Fe$_2$NO$_5$ (I4$_1$/amd, no. 141) was studied in PBE (remark: doubtful: it includes the strain energy of another functional's geometry), where its formation energy per atom equals -0.51 eV per atom.
Within PET-OMat-S (machine-learned potential), Co3NiSi8 (R-3m) is found to have a formation energy per atom of -0.44 eV per atom.
Within PBEsol, hexagonal In₂GaAlSe₆ (P6̄m2) is found to have a formation energy per atom of -0.46 eV per atom.
Within PBEsol, Ge$_5$Si$_9$ (R3m, no. 160) is found to have a formation energy per atom of 0.02 eV per atom.
Within LDA, AsInPt$_5$ (P4/mmm, no. 123) (remark: doubtful: it includes the strain energy of another functional's geometry) is found to have a formation energy per atom of -0.26 eV per atom.
Se$_{10}$Sn$_4$Zr (P$\bar{3}$m1, no. 164) was studied in optB88-vdW, where its formation energy per atom equals -0.53 eV per atom.
Within PW91, Ge5C7 (P3m1) is found to have a formation energy per atom of 0.78 eV per atom.
Within revTPSS, In2GaAlO6 (Cm) (remark: doubtful: it includes the strain energy of another functional's geometry) is found to have a formation energy per atom of -1.91 eV per atom.
ClCs$_2$PTi (P$\bar{6}$m2, no. 187) was studied in PET-OMat-S (machine-learned potential), where its formation energy per atom equals -0.83 eV per atom.
CoAlCu2 (P4mm) was studied in PBEsol, where its formation energy per atom equals -0.16 eV per atom.
Within PBEsol, Ge$_3$O$_8$Ti (C2/m, no. 12) is found to have a formation energy per atom of -2.11 eV per atom.
beta-lead(II) fluoride (relaxed from the fluorite structure) was studied in PBE (remark: doubtful: it includes the strain energy of another functional's geometry), where its formation energy per atom equals -2.41 eV per atom. In experiments on it, the formation enthalpy is -676.13 kJ/mol (beta).
PtCuAl (Fmmm) was studied in PBE, where its formation energy per atom equals -0.29 eV per atom.
O$_6$SnSrZr$_2$ (P4/mmm, no. 123) was studied in SevenNet-l3i5 (machine-learned potential), where its formation energy per atom equals -2.72 eV per atom.
CGe$_2$O$_2$ (I$\bar{4}$m2, no. 119) was studied in PBE+D3, where its formation energy per atom equals -0.61 eV per atom.
Within rev-vdW-DF2, Hf$_2$Te$_6$Ti (P$\bar{3}$m1, no. 164) is found to have a formation energy per atom of -0.78 eV per atom.